Computed values

When CdI2-type nickel(IV) oxide is calculated with LDA, the energy difference ΔE with respect to the R-3m phase is -19.63 meV per atom.
We ran MS2 on zinc-blende gallium monophosphide and found that its energy difference ΔE with respect to the R-3m phase is -133.9 meV per atom.
We ran PET-OMat-S (machine-learned potential) on tolbachite (copper dichloride) (space group C2/m, monoclinic) (remark: doubtful: it includes the strain energy of another functional's geometry) and found that its energy difference ΔE with respect to the R-3m phase is -80.76 meV per atom.
We ran LDA (VWN) on cubic SiSn (space group Pm-3m, cubic) (remark: doubtful: it includes the strain energy of another functional's geometry) and found that its energy difference ΔE with respect to the R-3m phase is 180.4 meV per atom.
We ran optB86b-vdW on 4H-carborundum (space group P63mc, hexagonal) (remark: doubtful: it includes the strain energy of another functional's geometry) and found that its energy difference ΔE with respect to the R-3m phase is -753.1 meV per atom.
We ran MACE-MPA-0+D3(BJ) (machine-learned potential) on orthorhombic ScAlN2 (space group Pna21, orthorhombic) and found that its energy difference ΔE with respect to the R-3m phase is 76.75 meV per atom.
When YCl (space group P63mc) is calculated with rev-vdW-DF2, the energy difference ΔE with respect to the R-3m phase is 126.4 meV per atom.
We ran PET-OMAD-S (machine-learned potential) on ZrCl (space group F-43m) (remark: doubtful: it includes the strain energy of another functional's geometry) and found that its energy difference ΔE with respect to the R-3m phase is 959.7 meV per atom.
We ran PW91 on zinc-blende SiGe (remark: doubtful: it includes the strain energy of another functional's geometry) and found that its energy difference ΔE with respect to the R-3m phase is 4.43 meV per atom.
When rhombohedral MgS2 (space group R-3m, rhombohedral) (initial space group C2/m) is calculated with revPBE+D4, the energy difference ΔE with respect to the R-3m phase is 0.00 meV per atom.
When 6H-germanium carbide (relaxed from P63mc polymorph 2) is calculated with revPBE (remark: doubtful: it includes the strain energy of another functional's geometry), the energy difference ΔE with respect to the R-3m phase is -75.32 meV per atom.
We ran r2SCAN on orthorhombic Mg3ZnO4 (space group Cmmm, orthorhombic) and found that its energy difference ΔE with respect to the R-3m phase is -2.01 meV per atom.
We ran LDA on cubic Ni3Fe (space group Fm-3m, cubic) (remark: doubtful: it includes the strain energy of another functional's geometry) and found that its energy difference ΔE with respect to the R-3m phase is 50.57 meV per atom.
When cubic magnesium monoxide (space group F-43m, cubic) is calculated with MACE-MPA-0 (machine-learned potential), the energy difference ΔE with respect to the R-3m phase is 38.70 meV per atom.
When CdCl2 (space group Fm-3m) is calculated with r2SCAN (remark: doubtful: it includes the strain energy of another functional's geometry), the energy difference ΔE with respect to the R-3m phase is 221.7 meV per atom.
When HfNbO4 (space group I41/a) is calculated with AM05 (remark: doubtful: it includes the strain energy of another functional's geometry), the energy difference ΔE with respect to the R-3m phase is -5.57 meV per atom.
We ran r2SCAN on orthorhombic TiZrO4 (space group Cmmm, orthorhombic) (remark: doubtful: it includes the strain energy of another functional's geometry) and found that its energy difference ΔE with respect to the R-3m phase is -119.8 meV per atom.
When cubic PtTe (space group Fm-3m, cubic) is calculated with PBEsol (remark: doubtful: it includes the strain energy of another functional's geometry), the energy difference ΔE with respect to the R-3m phase is 168.8 meV per atom.
We ran PBEsol on 2H-gallium(III) antimonide and found that its energy difference ΔE with respect to the R-3m phase is -262.8 meV per atom.
When tetrataenite (NiFe) is calculated with optB88-vdW (remark: doubtful: it includes the strain energy of another functional's geometry), the energy difference ΔE with respect to the R-3m phase is -84.78 meV per atom.
We ran PBE on NaBiS2 (space group I41/amd) and found that its energy difference ΔE with respect to the R-3m phase is 25.01 meV per atom.
When orthorhombic sodium cobalt oxide (space group Pmmn, orthorhombic) is calculated with PBE (remark: doubtful: it includes the strain energy of another functional's geometry), the energy difference ΔE with respect to the R-3m phase is 134.6 meV per atom.
When 2H-AuAlO2 (space group P63/mmc) is calculated with MACE-MPA-0 (machine-learned potential), the energy difference ΔE with respect to the R-3m phase is -0.23 meV per atom.
We ran r2SCAN on LiCoO2 (space group P4/mmm) (remark: doubtful: it includes the strain energy of another functional's geometry) and found that its energy difference ΔE with respect to the R-3m phase is 223.2 meV per atom.